formula  case  method  remark  result
interstitial C near the interface of SiO2 on the polar faces of 4H-SiC  2.1 Å into the amorphous SiO2 from interface 1, the Si face, (0001), of 4H-SiC against SiO2, bonded to 1 O at charge +2, bonded to 1 H + 1 O + 1 Si at charge -1, Fermi level at the VBM of 4H-SiC, against graphite  r²SCAN  one site in one model; the defect moves or rebonds away from this site; its depth differs with its charge; not checked against measurements  E^f (q = +2) 1.60 eV
CH3C(CH3)N_ads on molybdenum (111)  -  RPBE//rev-vdW-DF2  the same calculation in rev-vdW-DF2 missed its lab check  reaction energy to form it from the gases CH4, NH3 and H2 2.75 eV
Mo((CH3)3CNH2)(NH2) adsorbed on Mo/N-terminated β-Mo2N(001)  -  RPBE//rev-vdW-DF2  the same calculation in rev-vdW-DF2 missed its lab check  formation energy w.r.t. Mo(s) + CH4(g) + NH3(g) + H2(g) 3.59 eV
CoH(PF3)3* on Si-terminated CoSi2(111)  -  r²SCAN+rVV10//rev-vdW-DF2  the same calculation in rev-vdW-DF2 missed its lab check  formation energy w.r.t. Co(s) + HF(g) + PH3(g) + H2(g) -7.67 eV
CoCl_ads on cobalt (0001)  -  rev-vdW-DF2  this method missed its lab check  formation energy, ΔE_form, using solid Co, HCl gas and H2 gas as references -0.34 eV
cyclo[CH2CH2CH2CHCHCH] adsorbed on Mo/Si-terminated tetragonal MoSi2(110)  -  r²SCAN+rVV10//rev-vdW-DF2  the same calculation in rev-vdW-DF2 missed its lab check  formation energy ΔEf with respect to gaseous CH4 and H2 5.12 eV
OBO_ads on iridium (111)  -  optB88-vdW//rev-vdW-DF2  the same calculation in rev-vdW-DF2 missed its lab check  reaction energy to form it from the gases H2O, BH3 and H2 -2.32 eV
CHCCHCCH on the mixed aluminum/iridium-terminated IrAl (110) surface  -  rev-vdW-DF2  this method missed its lab check  formation energy ΔEf with respect to gaseous CH4 and H2 6.26 eV
nitrogen substituting for oxygen in amorphous Ga2O3  relative to half a molecule each of N2 and O2, electron chemical potential at the CBM, O site originally bonded to Ga at 1.90, 1.90 and 1.98 Å  HISS  a learned potential made the glass; not checked against measurements, and a related check on crystals missed; a single hole may be bound too weakly; one site in one model  defect formation energy E^f[X^q] for q = 0 4.66 eV
Ru(10-15) surface with adsorbed Ru(CH2C(CH)CH2)  -  RPBE//rev-vdW-DF2  the same calculation in rev-vdW-DF2 missed its lab check  formation energy, ΔE_form, using solid Ru, CH4 gas and H2 gas as references 4.41 eV
a-In-Zn-O (In:Zn = 1:3) containing an F_i defect  fluoride site in the -1 state, F–cation distances 2.05 Å (Zn), 2.05 Å (Zn), 2.19 Å (In), EF at the CB edge, w.r.t. ½F2  DD-PBE0  a learned potential made the glass; not checked against measurements; one site in one model  defect formation energy E^f[X^q] for q = -1 -2.87 eV
interstitial hydrogen near the interface between amorphous SiO2 and the underlying amorphous InGaZnO4  3.5 Å from interface 1 in a-InGaZnO4, bonded to 1 O for q = +1 and to 1 Ga for q = -1, EF at the VBM of a-InGaZnO4, relative to H2 molecules  HSE06  one site in one model; not checked against measurements  E^f (q = +1) -3.35 eV